First-principles data

Formula; Symmetry; Case; Theory; Result
Sc3Au2CuZn3(10-10) surface; P-62m, no. 189; thickness t = 18.2 Å; PBEsol; γ_surf 1.66 J/m²
Ba3NiO4; R-3c, no. 167; substitutional B impurity at the Ni site, site fraction 1/4; r2SCAN; "total spin magnetic moment of the cell 5 Bohr magnetons; max. atomic spin moment m_s 1.284 Bohr magnetons"